{"compound": "splitting of Zn(C₂H₅)₂* into Zn(C₂H₅)* and C₂H₅* on the (111) face of rhodium with preadsorbed zinc at 15.9 × 10¹⁴ cm⁻²", "system": "slab area 1.01 × 10⁻¹⁴ cm² per cell", "method": "harmonic transition-state theory on optB88-vdW//rev-vdW-DF2", "remark": "the same calculation in rev-vdW-DF2 missed its lab check on clean surfaces' barriers; may be too fast, as any rise to the separated fragments isn't counted", "decadic logarithm of the forward rate coefficient in s⁻¹ at 200 °C": 9.6, "decadic logarithm of the forward rate coefficient in s⁻¹ at 300 °C": 10.0, "decadic logarithm of the forward rate coefficient in s⁻¹ at 400 °C": 10.3, "log10 of the reaction probability per gas-surface collision at 300 °C": -1.4}
{"compound": "the reaction Mo(CH2CHCH2)Cp(CO)2* → Mo(CH2CCH2)Cp(CO)2* + H* on Mo(321) precovered with 10.8 H per nm²", "system": "1.67 nm² cell", "method": "harmonic transition-state theory on rev-vdW-DF2", "remark": "this method missed its lab check on clean surfaces' barriers; an adsorbate's ring lies on the surface, and has nearly left its metal; the barrier may be too low, as DFT didn't follow the whole path; may be too fast, as any rise to the separated fragments isn't counted", "decadic logarithm of the forward rate coefficient in s⁻¹ at 200 °C": 11.8, "decadic logarithm of the forward rate coefficient in s⁻¹ at 300 °C": 12.1, "decadic logarithm of the forward rate coefficient in s⁻¹ at 400 °C": 12.4}
{"compound": "reaction Ir(C2H4)2(Cp)* → Ir(C2H4)2* + (Cp)* on Ir(211) precovered with 7.7 O per nm²", "system": "slab area 1.82 × 10⁻¹⁴ cm² per cell", "method": "harmonic transition-state theory on optB88-vdW//rev-vdW-DF2", "remark": "the same calculation in rev-vdW-DF2 missed its lab check on clean surfaces' barriers; the barrier may be too high, as the path starts above the reactants' lowest state; a lower path may have been missed; DFT didn't follow the whole path; may be too fast, as any rise to the separated fragments isn't counted", "decadic logarithm of the forward rate coefficient in s⁻¹ at 200 °C": -1.3, "decadic logarithm of the forward rate coefficient in s⁻¹ at 300 °C": 1.0, "decadic logarithm of the forward rate coefficient in s⁻¹ at 400 °C": 2.7}
{"compound": "the reaction N2H4* → 2 NH2* on Ru(0001) precovered with 2.9 CH2CHCH2 per nm²", "system": "1.02 nm² cell", "method": "harmonic transition-state theory on r2SCAN+rVV10//rev-vdW-DF2", "remark": "the same calculation in rev-vdW-DF2 missed its lab check on clean surfaces' barriers", "decadic logarithm of the forward rate coefficient in s⁻¹ at 200 °C": 9.9, "decadic logarithm of the forward rate coefficient in s⁻¹ at 300 °C": 10.4, "decadic logarithm of the forward rate coefficient in s⁻¹ at 400 °C": 10.8, "log10 of the reverse rate constant in s⁻¹ at 300 °C, per site at unit coverages": -9.1}
{"compound": "fragmentation of surface-bound SiH₂CH₃ into CH₃ and SiH₂ adsorbates on ZrSi₂(021) (Si as the terminating layer, unit cell edges c < a < b)", "method": "harmonic transition-state theory on r2SCAN+rVV10//rev-vdW-DF2", "remark": "the same calculation in rev-vdW-DF2 missed its lab check on barriers; the barrier may be too low, as DFT didn't follow the whole path; a much lower path may exist", "decadic logarithm of the forward rate coefficient in s⁻¹ at 200 °C": -6.8, "decadic logarithm of the forward rate coefficient in s⁻¹ at 300 °C": -3.6, "decadic logarithm of the forward rate coefficient in s⁻¹ at 400 °C": -1.3, "log10 of the reverse rate constant in s⁻¹ at 300 °C, per site at unit coverages": -6.2}
{"compound": "H₂O* + Cl* → HCl* + OH* over the Al/Cu-terminated (101) face of theta-CuAl₂", "method": "harmonic transition-state theory on rev-vdW-DF2", "remark": "this method missed its lab check on barriers", "log10(k_f/s⁻¹) at 200 °C, per site at unit coverages": 7.1, "log10(k_f/s⁻¹) at 300 °C, per site at unit coverages": 8.1, "log10(k_f/s⁻¹) at 400 °C, per site at unit coverages": 8.8, "log10 of the reverse rate constant in s⁻¹ at 300 °C, per site at unit coverages": 12.1}